First-principles data

cleavage of SiH$_3$Cl* into SiH$_3$* + Cl* on a Mo$_3$Si(110) slab terminated by Si and pre-covered by 3.7 N(CH$_3$)$_2$ per nm² (slab area 1.35 × 10⁻¹⁴ cm² per cell) was studied in harmonic transition-state theory on r2SCAN+rVV10//rev-vdW-DF2 (remark: the same calculation in rev-vdW-DF2 missed its lab check on clean surfaces' barriers; the layer rearranges into a higher form than its reference, and a lower one may exist; the search may have missed a lower arrangement of the layer), where its common logarithm of the rate constant of the back reaction in s⁻¹ per site, at 300 °C and unit coverages equals 11.7 and its log10(reaction probability per collision from the gas) at 300 °C, site blocking by the layer ignored equals 0.0.